## a single Ru adatom at a close-packed step of Nb(110)
transition-state theory on r²SCAN+rVV10 with PBEsol's prefactor results
remark: this method missed its lab check on barriers; the adatom is metastable, as it's lower once it enters or rearranges the surface; the program warned about an electronic state; the slab's magnetism may be an artefact
jump rate per path over the step edge to the lower terrace at 25 °C: 5.5e-15 s⁻¹
jump rate per path over the step edge to the lower terrace at 100 °C: 1.1e-09 s⁻¹
jump rate per path over the step edge to the lower terrace at 250 °C: 0.0013 s⁻¹
jump rate per path over the step edge to the lower terrace at 400 °C: 2.9 s⁻¹

## missing In atom near the Al2O3/InP(001) interface, In-terminated on the InP side, 3.5 Å deep in InP, measured from interface 1 (upper cation-terminated (001) face of InP against Al2O3), 4 P neighbours
HSE06 results
remark: one site in one model; shallow levels aren't counted; the defect moves or rebonds away from this site
stable charge state across the InP band gap: 1 e

## AlNi (Pm-3m), tensile loading in the [221] direction, uniaxial stress state
RPBE results
remark: past the first instability in r2SCAN
Cauchy stress at 10% tensile strain: 15.9 GPa
Cauchy stress at 12.5% tensile strain: 17.8 GPa
Cauchy stress at 15% tensile strain: 19.1 GPa
Cauchy stress at 17.5% tensile strain: 19.5 GPa
Cauchy stress at 20% tensile strain: 19.6 GPa
Cauchy stress at 22.5% tensile strain: 19.3 GPa

## Cu on Si's site near the interface of pseudomorphic Si0.75Ge0.25 on Si(001), 2.0 Å from interface 1 into the Si, bonded to 4 Si atoms
r2SCAN results
remark: one site in one model; one charge is only metastable
energy of the +1/0 transition level relative to the valence-band edge of Si0.75Ge0.25: -0.14 eV